DFT results

compound & system & functional & remark & adsorption energy E_ads (negative = bound) [eV] \\
\hline
Al(C2H5)3 on the Al-terminated (110) surface of γ-TiAl bearing 17.5 F atoms per nm² & slab cell with a surface area of 1.37 nm² & RPBE//rev-vdW-DF2 & the same calculation in rev-vdW-DF2 missed its lab check on clean surfaces; the surface itself rearranges; the layer has a lower arrangement that the search missed; the search may have missed a lower arrangement of the layer; may include a further rebuilding of the surface & -0.11 \\
SiH(CH3)3 adsorbed on Mo(110) precovered with 2.3 acac per nm² & 1.75 nm² cell, acac: acetylacetonate & r2SCAN+rVV10//rev-vdW-DF2 & the same calculation in rev-vdW-DF2 missed its lab check on clean surfaces; the layer has a lower arrangement that the search missed & -0.47 \\